| Crystal | Space group | System | Theory | Remark | net magnetic moment μ [μ_B/atom] |
|---|---|---|---|---|---|
| Fe2Pd5 | No. 71 | - | PBEsol | - | 1.09 |
| Co5Pd4 | No. 139 | - | r2SCAN | - | 1.22 |
| NaLi2CrO4 | I-42m | at 2.5 GPa | PBEsol | - | 0.12 |
| Al3Fe4Mn | No. 123 | uniaxial [001] strain of -2% | LDA | doubtful | 0.09 |
| CsGd4Rb3Se8 | No. 166 | - | HSE12 | - | 1.75 |
| Mn2Si2Th | No. 139 | uud state | HSE06 | - | 0.29 |
| BiErZr | No. 129 | under 1.5 GPa pressure | HSE06 | - | 0.76 |
| Ca2CrO4 | No. 139 | - | LDA | - | 0.26 |
| AlCu2Fe | No. 225 | - | PBEsol | not the ground state | 0.66 |
| NbO4Ti | No. 119 | at the lattice parameters of HfNbO4 | EV93 | - | 0.13 |
| MgNdOP | No. 166 | - | PBEsol | - | 0.75 |
| MnGa4 | Im-3m | +4.5% shear strain between [110] and [001] | r2SCAN | not the ground state | 0.17 |
| FeRh5 | No. 123 | - | PBEsol+SOC | not the ground state | 0.40 |
| Ni2Mn | P-3m1 | - | TM | not the ground state | 1.40 |
| Al3Ce2Pt4Zn | No. 115 | - | r2SCAN | - | 0.18 |
| AlCu2FeO4 | No. 164 | (10-10) in-plane biaxial strain of +1% | HSE06 | - | 0.12 |
| Chevrel-phase Mo6S8U | - | - | PBEsol | - | 0.13 |
| B8FeMn | No. 10 | - | WC | - | 0.05 |
| CeAg3Bi2 | P-3m1 | - | LDA | - | 0.16 |
| CoCuAl | P3m1 | - | HSE06 | - | 0.63 |
| L10 MnRh | - | - | LDA | - | 0.00 |
| CoLi9Mg2O3 | No. 164 | - | vdW-DF-cx | - | 0.06 |
| Ag2Li2MoO4 | No. 12 | at the lattice parameters of Na2Li2MoO4 | N12 | - | 0.08 |
| S3SeVW | No. 160 | - | rev-vdW-DF2 | - | 0.13 |